Simulation summary

N-terminated (10-11) surface of epsilon-phase TaN containing one Si-on-Ta point defect at a depth of 3.3 Å | rev-vdW-DF2 | Si–Ta NN distance 2.52 Å